Computed values

Within transition-state theory on r²SCAN+rVV10, the reaction O-SiMe2Cl* + H2O → O-SiMe2(OH)* + HCl (co-reactant's ligand exchange; following O-H* + SiMe2Cl2 → O-SiMe2Cl* + HCl; the grafted Si is bonded to one O of the surface) on a-SiO2 (4.1 OH/nm²) (lateral cell size 1.45 nm²) (remark: this method missed its lab check on barriers; one patch of a glass that a learned potential made) is found to have a log10 of the rate of crossing the barrier in s⁻¹ (from the gas at 1 Torr, per free site, 100 °C) of -5.9, a log10 of the rate of crossing the barrier in s⁻¹ (from the gas at 1 Torr, per free site, 200 °C) of -4.5, a log10 of the rate of crossing the barrier in s⁻¹ (from the gas at 1 Torr, per free site, 300 °C) of -3.6, a log10 of the rate of crossing the barrier in s⁻¹ (from the gas at 1 Torr, per free site, 400 °C) of -2.9, a log10 of the rate constant of crossing the barrier in s⁻¹ (from the adsorbed state, 100 °C) of -2.8 and a log10 of the rate constant of crossing the barrier in s⁻¹ (from the adsorbed state, 200 °C) of -0.2.

Within transition-state theory on HSE06-D3(BJ)//r²SCAN+rVV10 with a ωB97M-V cluster correction, the etch step (*Si)(*SiH)2Si• + BCl3(g) → (*Si)(*SiH)2SiCl + BCl2(g) (the dangling bond taking Cl from BCl3) on H-Si(110) surface with each top Si atom singly terminated (1.25 nm² slab model) (remark: r2SCAN+rVV10 missed its lab check on barriers; semilocal DFT tends to lower or remove radicals' barriers; the products lie above the transition state) is found to have a log10 of the rate of crossing the barrier in s⁻¹ (from the gas at 1 Torr, per free site, 25 °C) of -12.5, a log10 of the rate of crossing the barrier in s⁻¹ (from the gas at 1 Torr, per free site, 250 °C) of -6.1, a log10 of the rate of crossing the barrier in s⁻¹ (from the gas at 1 Torr, per free site, 600 °C) of -2.6, a log10 of the rate constant of crossing the barrier in s⁻¹ (from the adsorbed state, 25 °C) of -6.8, a log10 of the rate constant of crossing the barrier in s⁻¹ (from the adsorbed state, 250 °C) of 1.5 and a log10 of the rate constant of crossing the barrier in s⁻¹ (from the adsorbed state, 600 °C) of 6.0.

Within transition-state theory on rev-vdW-DF2//r²SCAN+rVV10, the etch step (*Ge)3GeBr + HBr(g) → (*Ge)2GeBr2 + *GeH (HBr breaking the Ge-Ge back bond) on H-Ge(111) surface with each top Ge atom singly terminated (1.25 nm² slab model) (remark: r2SCAN+rVV10 missed its lab check on barriers) is found to have a log10 of the rate of crossing the barrier in s⁻¹ (from the gas at 1 Torr, per free site, 25 °C) of -23.1, a log10 of the rate of crossing the barrier in s⁻¹ (from the gas at 1 Torr, per free site, 250 °C) of -11.9, a log10 of the rate of crossing the barrier in s⁻¹ (from the gas at 1 Torr, per free site, 600 °C) of -5.9, a log10 of the rate constant of crossing the barrier in s⁻¹ (from the adsorbed state, 25 °C) of -16.9 and a log10 of the rate constant of crossing the barrier in s⁻¹ (from the adsorbed state, 250 °C) of -4.3.